orthorhombic In2S2Se in Immm
functional: rev-vdW-DF2
remark: without LO-TO splitting
ω_max(Γ): 291 cm^-1

tetragonal Au6PdCd in I4/mmm, external pressure of 4 GPa
functional: HSE06
remark: without LO-TO splitting
ω_max(Γ): 164 cm^-1